First-principles data

compound, symmetry, system, theory, remark, result
In3B2AlSb6, P2, "Sn substituting for Sb (next to 1 B), 1 in 12", DFT (r2SCAN), -, a 5.935 Å; lattice constant b 6.262 Å; length of lattice vector c 9.419 Å; mean distance between the dopant and the closest atom 2.324 Å; relative change in mean atomic volume -0.233 %
Hg2ZnCdTe4, "I-42m, no. 121", -, DFT (PBEsol), doubtful, modulus of rigidity (Hill average) 13.39 GPa; Hill Young's modulus E_H 36.40 GPa; Hill-averaged Poisson ratio 0.359; v_L (polycrystal) 2.970 km s⁻¹; aggregate shear-wave velocity V_S 1.392 km s⁻¹; Debye temperature (elastic) 145.8 K
CuSnO2, "P4mm, no. 99", "nanosheet, 2 monolayers", rev-vdW-DF2, -, mean distance to the closest neighbouring atom 2.020 Å; height difference Δz between the highest and lowest atoms 6.062 Å; mean interlayer distance 4.499 Å
Li3Ag3Cl5Br, P3m1, "neutral Ag vacancy (site 2 of 3), 36-atom cell", PBE+D3, -, total spin moment per cell 0.999 μ_B; maximum site-projected spin moment 0.095 μ_B
TaNb3Se8, P3m1, "neutral Se vacancy (site 2 of 8), 36-atom cell, from the pure elements", MACE-MPA-0 (machine-learned potential), doubtful: it includes the strain energy of another functional's geometry, defect formation energy 2.45 eV
Ga3AlP2As2, "Cm, no. 8", "(010)-oriented surface, 8.0 Å slab", DFT (PBE), -, surface energy per unit area 0.66 J/m2
CdHgZn2Se4, Pm, -, revTPSS, doubtful: it includes the strain energy of another functional's geometry, formation energy from the elements -0.46 eV/atom
WS2, "P63/mmc, no. 194", "neutral W vacancy (V_W), (0001)-oriented, in-plane biaxial strain of -1.5%, supercell size 24 atoms", PBE+D3(BJ), -, average outward displacement of the defect's nearest neighbors -0.019 Å; largest displacement of a host atom 0.066 Å
Sn2SiGe3N8, "Pm, no. 6", -, DFT (PBEsol), -, electron effective mass 0.24 m_e
2H-SiGe, -, -, DFT (PBE), -, a 3.943 Å; length of lattice vector c 6.512 Å; mass density 3.815 g/cm^3; mean distance to the closest neighbouring atom 2.419 Å; average distance from Ge to its 4 nearest neighbors 2.424 Å
B2 AlPt, "Pm-3m, no. 221", "(110)-oriented surface, 6.5 Å slab", DFT (PBE), -, electronic density of states near the Fermi level (within about 0.2 eV) 0.410 states/eV per atom
InFe3O4Cl4, -, sheet, DFT (PBE), not the ground state, magnetization M 1.14 μ_B/atom
In3GaSe4, "Cm, no. 8", "nanosheet, 2 monolayers", PBE+D3(BJ), -, energy of cleavage 0.30 J/m2
YScInN3, P3m1, "(11-20) surface, 10.1 Å film", DFT (PBE), -, calculated E_g^dir 1.005 eV
WO2, R3m, "sheet, 1 layer", HSE06@PBE, -, valence band maximum below the vacuum level 6.79 eV
zincblende SiC, -, "(110)-oriented surface, 6.2 Å layer with hydrogen surface passivation", PBE+D3, -, electron affinity 2.71 eV